Ir(100) slab, initially bare, with Br surface coverage of 10.2 atoms per square nanometre, surface unit cell of 1.18 nm²
functional: rev-vdW-DF2//r2SCAN+rVV10
remark: r2SCAN+rVV10 missed its lab check on level shifts
WF: 5.31 eV
change in surface work function compared with the surface before modification: -0.50 eV

sp²-bonded a-BN, reaction B-N + HBr → B-Br + H-N of one molecule with one B-N bond, for cleavage of one 1.48 Å bond chosen for its low final-state energy, with attack on B bound to 3 N and the leaving N bridging 3 B at 102° and 143° to the cleaved bond
functional: PBE0-D3(BJ) on r2SCAN+rVV10 geometries
remark: the glass is a bond-switching model; the molecule splits at another bond first
theoretical Eg(Γ) of the product cell: 4.27 eV

In-Ga-Zn oxide (amorphous, 2:1:3 metal atomic ratio), Zn atom (bonded to 4 O at 1.96 to 2.07 Å), pristine structure from quench run 3
functional: r2SCAN with semicore states
remark: such values missed their lab check; a learned potential made the glass
⁶⁷Zn NMR quadrupolar coupling parameter C_Q: 19.4 MHz

hydrolytic cleavage of the titanium–oxygen bond of the TiO2 model compound Ti(OH)2F-OTi(OH)3 by H3O⁺ in aqueous acid, microsolvated by 3 additional H2O, c(etchant) = 1 mol/L, bond hydrolysis
functional: ωB97M-V/C-PCM//B3LYP-D4
remark: this method missed its lab check; includes the metal's uptake of water; the metal may hold too few waters; forms with a further bridge, which can be much lower, were left out
relative Gibbs energy of the pre-reactive complex (25 °C, separated reactants as zero): -45.2 kJ/mol
free energy barrier to Ti–O bond breaking measured from the isolated reactants at 25 °C: 13.2 kJ/mol
G_rel of the product complex (25 °C, reference: infinitely separated reactants): -0.7 kJ/mol

Ni(tmeda)Cl2 plus O2 thermal ALD route to Ni on Ni(111), precursor dosed first, doses: 10 Pa for 2 s then 100 Pa for 10 s, with 5 s purges, tmeda: tetramethylethylenediamine
functional: a mean-field microkinetic model on RPBE//rev-vdW-DF2 (worse than guessing on published processes)
remark: this model missed its lab check; the growth of metal is probably false, as such processes give oxides; the model has no sink for the precursor's carbon, so any that stays limits growth; the precursor may be bound too weakly, as this method favours another spin; no growth of Ni, with solid C favoured; that may be false, as this functional puts deposition too far uphill
net growth per cycle (GPC) of Ni at 200 °C: 0.00 atoms/nm²
net growth per cycle (GPC) of Ni at 300 °C: 0.00 atoms/nm²

ZrS2 (P-3m1), 1T polytype, in shear on (0001) along [1-100], other stresses relaxed
functional: rev-vdW-DF2
remark: not checked against measurements; the indices depend on the axes' setting, which may be turned 180° about c from the usual one
engineering shear strain at peak shear stress: 8.8 %

m-hafnium oxide, F_{O}-Sr_{Hf} associate, charge-state-specific ground-state geometry
functional: HSE06
remark: not checked against measurements
charge-state -1 relaxation volume, Fermi level pinned to the valence band edge: 13.1 Å^3
relaxation volume (charge state -1, electron reservoir at the CBM): 13.0 Å^3
rate of change of the formation energy with equibiaxial tensile strain in (001), charge -1, Fermi level at the top of the valence band: -252 meV/%
strain coefficient of the formation energy for uniaxial stress along [100], tension positive, charge state q = -1, EF = VBM: -123 meV/%

RuAl (ruthenium aluminide) (Pm-3m), anti-site disordering, long-range order parameter S = 0.91 (S = 1 fully ordered, S = 0 fully random), ferromagnetic starting moments
functional: PBEsol
density of states at the Fermi level: 0.72 states/(eV atom)
energy per atom relative to the perfect crystal: 0.050 eV/atom

Ru (ruthenium) (P63/mmc), ordered alloy with Ge substituting for 1 of 16 Ru atoms, Ru15Ge (P-6m2), uncharged cell, stretched in the [0001] direction with all other strains free to relax
functional: r2SCAN
remark: run without spin, though a magnetic state lies lower at the highest stress
volumetric strain at a tensile strain of 1%: 0.5 %
volumetric strain at a tensile strain of 2.5%: 1.3 %
volumetric strain at a tensile strain of 5%: 2.7 %
volumetric strain at a tensile strain of 7.5%: 4.2 %
volumetric strain at a tensile strain of 8.8%: 4.9 %
volumetric strain at a tensile strain of 10%: 5.7 %

Ruddlesden-Popper Sr5Ti4O13 with 1 La for Sr and 1 Al for Ti in 2 formula units, lowest arrangement found, stress-free, space group C2, the ideal Ruddlesden-Popper cell's axes a ≤ b
functional: r2SCAN+rVV10
remark: this method missed its lab check; functionals disagree on whether it's polar; the cell is polar, so this may be a frozen ferroelectric's response
soft phonon frequency for polarization along a: 46 1/cm
soft-mode frequency ωs in the b direction: 110 1/cm
frequency of the c-polarised soft phonon: 183 1/cm
soft-mode fraction of the ionic dielectric constant along a: 0.11
Δε_soft/ε_ion along b: 0.12
Δε_soft/ε_ion along c: 0.16

reactant complex of the gas-phase ligand exchange Al(C2H5)2(CH3) + Al(CH3)3 → Al(C2H5)(CH3)2 + Al(C2H5)(CH3)2, total electron spin 0
functional: PBE0-D3(BJ)//ωB97X-D3(BJ)
remark: not checked against measurements
enthalpy relative to the separated reactants at 298 K: -99.0 kJ/mol

adsorbed Pt monomer on Rh(111) stretched biaxially by 3%
functional: transition-state theory on RPBE with PBEsol's prefactor
remark: not checked against measurements; the program warned about an electronic state; only a scale, as the barrier is under 3 kT
rate constant k_hop(400 °C) per path, easiest direction: 1.5e+11 s⁻¹

non-crystalline In-Ga oxide of metal composition In:Ga = 1:5, O atom (neighbours Ga at 1.86 Å (which has 4 O), Ga at 1.91 Å (5 O), In at 2.14 Å (6 O); 3.73 Å from the defect) at an O vacancy (charge +2; the missing O was bonded to 1 In and 2 Ga; nearest metals Ga at 2.5 Å, In at 2.7 Å, In at 3.4 Å, Ga at 3.6 Å and Ga at 3.7 Å)
functional: LAK with a full core hole on r2SCAN geometries
remark: such values missed their lab check; a learned potential made the glass; includes a lasting rearrangement of the glass
chemical shift of the O K absorption edge onset vs. the same atom with the defect absent: -0.81 eV
O K-edge NEXAFS centroid shift referenced to the same atom without the defect: 0.02 eV

aqueous conversion of [Zn(C5H7O2)2(H2O)2] (octahedral, singlet, ligand bound by 4 carbonyl O) to [Zn(C5H7O2)2(H2O)] (trigonal bipyramidal, singlet, ligand bound by 4 carbonyl O), balanced by liquid water; ligand, in any protonation state: acetylacetonate
functional: ωB97M-V/SMD//B3LYP-D4 with no outer waters
remark: not checked against measurements
ΔG° at 25 °C: -2.1 kJ/mol

amorphous Hf41Si11N48
functional: r2SCAN
remark: not checked against measurements; a learned potential made the glass
density: 9.89 g/cm³
rough bulk modulus: 170 GPa

α-cristobalite SiO2(101) with a single-silanol density of 4.9 nm⁻², plus 1.2 HCl/nm², recoil ejection of H2O from the surface, individual trajectory after a 7.274 eV surface-normal kick toward the vacuum on H2O as a whole, linked to the slab by 1 O–Si bond, its O located 1.40 Å below the uppermost atom, 1.63 nm² cell at 0 K
functional: r2SCAN molecular dynamics
remark: may be off, as the trajectory didn't conserve energy well
restoring force on H2O at 6.38 fs: 5.52 eV/Å
restoring force on H2O at 13.99 fs: 3.76 eV/Å
restoring force on H2O at 24.44 fs: 1.81 eV/Å
restoring force on H2O at 39.95 fs: 0.63 eV/Å
restoring force on H2O at 56.24 fs: 0.39 eV/Å
restoring force on H2O at 76.67 fs: 0.14 eV/Å